Calculated properties

r²SCAN gives Al₄Zn₃Ca (space group P4/mmm, #123) an interband ε2 (3 eV) of 25 and an interband ε2 (5 eV) of 3.4.
r2SCAN+rVV10 gives C₁₀H₉Br₄N₃Pt (space group P2₁/m, #11) a nearest neighbours (N–H) of 1.02 Å, a nearest neighbours (C–H) of 1.08 Å, a nearest neighbours (C–N) of 1.35 Å, a nearest neighbours (Pt–N) of 2.07 Å and a nearest neighbours (Pt–Br) of 2.47 Å.
r2SCAN+rVV10 predicts that CaGeSe₂ (space group Pmn2₁, #31) has a nearest neighbours (Ge–Se) of 2.64 Å and a nearest neighbours (Ca–Se) of 2.90 Å.
r²SCAN predicts that Cu₄Pt₂Pd₃ (space group C2/m, #12) has an electrons per atom (filled shells, Pd 4d) of 9.4, a band centre from the Fermi level (filled shells, Pd 4d) of -2.72 eV, an electrons per atom (filled shells, Pt 5d) of 9.2, a band centre from the Fermi level (filled shells, Pt 5d) of -2.86 eV, an electrons per atom (filled shells, Cu 3d) of 9.7 and a band centre from the Fermi level (filled shells, Cu 3d) of -2.19 eV.
r2SCAN with spin–orbit coupling gives NbLiAs₂O₆ (space group C2, #5) a r2SCAN gap with the coupling of 3.58 eV.
r²SCAN predicts that Sc5In2Bi (space group I4/mcm) has an electrons outside the atoms per formula unit of 0.32.
r²SCAN predicts that Rh₂RuCo (space group P4/mmm, #123) (remark: metallic, and in good metals electrons carry most of the heat) has a bulk over shear modulus of 1.70, a longitudinal sound speed of 6.29 km/s, a transverse sound speed of 3.61 km/s, a mean sound speed of 4.01 km/s, a Debye temperature of 506 K and a minimum lattice thermal conductivity of 1.4 W/(m K).
r²SCAN predicts that Sr2Pd3GaSi4 (space group P-4m2) has an electrons per atom (filled shells, Si 3p) of 3.0 and a band centre from the Fermi level (filled shells, Si 3p) of -3.14 eV.